## platinum dialuminide [#225], Sb solute, chemical potentials bounded by the elemental phases or spontaneous vacancy formation, competing compounds not considered
RPBE on r2SCAN geometries results
remark: the same calculation in r2SCAN missed its lab check
equilibrium E$_a$ for Al-vacancy-assisted diffusion from the ground-state site, Pt-rich: 1.68 eV
Q (V_Al mechanism, equilibrium, Al-rich, from the most stable site): 4.19 eV

## purple gold [#225], Rh solute, chemical potentials bounded by the elemental phases or spontaneous vacancy formation, competing compounds not considered
RPBE on r2SCAN geometries results
remark: the same calculation in r2SCAN missed its lab check
equilibrium E$_a$ for Al-vacancy-assisted diffusion from the ground-state site, Au-rich: 2.79 eV
Q (V_Al mechanism, equilibrium, Al-rich, from the most stable site): 5.30 eV